Simulation summary

Sc3AlN4 (Pmmn, No. 59) / PBEsol / calculated smallest valence-to-conduction band gap at the same k-point 0.235 eV
MnWN2 (P63/mmc, No. 194), neutral vacancy on the Mn sublattice (V_{Mn}), 32-atom supercell, referenced to the pure elements / HSE06 (remark: doubtful: it includes the strain energy of another functional's geometry) / energy of formation -1.48 eV
BaZn2Sb2, (100) film, thickness: approx. 13 Å, indexing: ordered cell, substitution: Hg for outermost Zn / optB88-vdW / electronic density of states near the Fermi level (within about 0.2 eV) 0.432 states/eV per atom
Zr2Pt3Si4 (Cmce) / HSE06 / calculated band gap Eg 0.00 eV
Ta2WGe6 (C222), (001) surface, 6.7 Å film / r²SCAN / electronic density of states near the Fermi level (within about 0.2 eV) 0.726 states/eV per atom
alpha-La2W2O9, Bi at the W position (Bi_{W}) (5-fold site), 1 out of 4 / HSE06 / cell length a 7.077 Å / b lattice parameter 7.534 Å / c 7.283 Å / ⟨d⟩ from the doped site to its 5 NNs 2.047 Å / volume change per atom 2.242 %
ScCuIn (P63/mmc, No. 194) / r²SCAN / electronic density of states near the Fermi level (within about 0.2 eV) 0.694 states/eV per atom
MoRuGe (P-6m2, No. 187), (11-20)-oriented surface, slab thickness = 8.4 Å / HSE06 (remark: doubtful: it includes the strain energy of another functional's geometry) / γ_surf 2.47 J m⁻²
La2Ag3CuAl4 (P-4m2, No. 115) / rSCAN / electronic density of states near the Fermi level (within about 0.4 eV) 0.584 states/eV per atom
CaHfGeO5 (C2/c), Cl substituting for O (site 1 of 3), 1 in 20 / HSE06 / energy of substitution 4.71 eV
MgZn2Te3 (Cmc21), (110) surface, 12.8 Å film / r²SCAN / EA 3.15 eV
Mg2CuInSe4 (Cm), Sn substituting for In, 1 in 6 / PBEsol / energy of substitution 0.84 eV
PtCuAl (P-3m1), (11-20) surface, 8.5 Å film / r²SCAN+SOC / electronic density of states near the Fermi level (within about 0.2 eV) 0.341 states/eV per atom
In7AsSb6 (Cm), Pb substituting for In (site 7 of 7), 1 in 21 / vdW-DF2 / electronic density of states near the Fermi level (within about 0.4 eV) 0.113 states/eV per atom
Sc3Ru2Au (P4/mmm, No. 123) / PBEsol / lowest q = 0 optical phonon frequency ν_opt (minus sign if imaginary) 80.57 1/cm
Ru2CoNiGe4 (Cm, No. 8) / PBEsol / lowest q = 0 optical phonon frequency ν_opt (minus sign if imaginary) 97.18 1/cm
Sr2Sn3O8 (C2/m), (110) surface, 5.6 Å film / SevenNet-l3i5 (machine-learned potential) / γ_surf 0.91 J m⁻²
Mn2Al (I4/mmm, No. 139) / LDA / electronic density of states near the Fermi level (within about 0.4 eV) 0.861 states/eV per atom
TaNbPt14 (P4/mmm, No. 123), neutral vacancy on the Pt sublattice (V_{Pt}) (site 1 of 5), periodic cell with 32 atoms / OFR2 / electronic density of states near the Fermi level (within about 0.4 eV) 0.889 states/eV per atom
Mg4Al2Ta2SeN7 (Cm), close pair / r²SCAN / shortest Se–Se distance 3.167 Å
Zn5Se3Te2 (R3m, No. 160) / PBEsol / cell volume per atom 24.5 A^3/atom
Ti2NiB2 (P4/mbm, No. 127), Fe at the Ni position (Fe_{Ni}), 1 out of 8 / PBEsol / electronic density of states near the Fermi level (within about 0.4 eV) 0.607 states/eV per atom
La2PdAs (Cmcm, No. 63), (001)-oriented surface, slab thickness = 8.7 Å / HSE06 / electronic density of states near the Fermi level (within about 0.2 eV) 0.671 states/eV per atom
Nb8In (I4/mmm, No. 139), (100)-oriented surface, slab thickness = 14.7 Å / r²SCAN / γ_surf 2.60 J m⁻²
TaNbZn6 (P4/mmm, No. 123) / r²SCAN+rVV10 / calculated band gap Eg 0.00 eV
La2Pd3AuAs4 (C222, No. 21) / PBEsol / cell length a 6.295 Å / b lattice parameter 6.303 Å / c 9.859 Å
InGaAl2Sb4 (Amm2, No. 38), neutral Ga-on-Al antisite (Ga_{Al}) (site 2 of 2), periodic cell with 32 atoms / evGW@r²SCAN / calculated widest band gap in the vicinity of the Fermi level 1.192 eV / calculated highest occupied to lowest unoccupied eigenvalue gap 1.192 eV
CaAl2Te4 (P4/nbm, No. 125) / PBEsol (remark: doubtful) / electron band mass 0.24 m_e
Pd3S2 (R32, No. 155), (10-11)-oriented surface, slab thickness = 8.7 Å / PBEsol / γ_surf 0.67 J m⁻²
Ru2Al3 (I4/mmm), As substituting for Al (next to 6 Al and 8 Ru), 16.7% As / PBEsol (remark: doubtful: the average over energy may be far from the value at the Fermi level itself, and can even change the other way) / electronic density of states near the Fermi level (within about 0.4 eV) 0.336 states/eV per atom
Cs2NaLuAt6 (Fm-3m, No. 225), neutral Na-on-At antisite (Na_{At}), periodic cell with 30 atoms / r²SCAN / mean outward displacement of first-shell atoms from the defect site 0.144 Å / maximum host-atom displacement 0.337 Å
gallium selenide (C2/m, No. 12), sheet, thickness 1 layer / r²SCAN+D3(BJ) / average distance from each atom to its closest neighbor 2.437 Å / vertical height h between the lowest and highest atoms 5.229 Å / cell length a 3.753 Å / b lattice parameter 22.11 Å